Task: estimate the harmonic transition-state theory on rev-vdW-DF2 result for the reaction Ir(acac)(CO)2* → Ir(CO)2* + acac* on Ir(211) precovered with 4.4 Al per nm² (1.82 nm² cell, acac: acetylacetonate) (remark: this method missed its lab check on clean surfaces' barriers; no saddle, as the path falls straight to the products; may be too fast, as any rise to the separated fragments isn't counted).
Answer: log10 of the reactive sticking coefficient at 300 °C 0.0

Q: What does harmonic transition-state theory on RPBE//rev-vdW-DF2 give for the reaction Ru(hfac)2(CO)2* → Ru(CF3C(O)CC(CF3)O)(hfac)(CO)2* + H* on Ru(0001) precovered with 13.2 Al per nm² (1.59 nm² cell, hfac: hexafluoroacetylacetonate) (remark: the barrier may be too high, as the path starts above the reactants' lowest state; the surface itself rearranges; the layer rearranges into a higher form than its reference, and a lower one may exist; the search may have missed a lower arrangement of the layer; may be too fast, as any rise to the separated fragments isn't counted)?
A: The log10 of the reactive sticking coefficient at 300 °C is -23.7.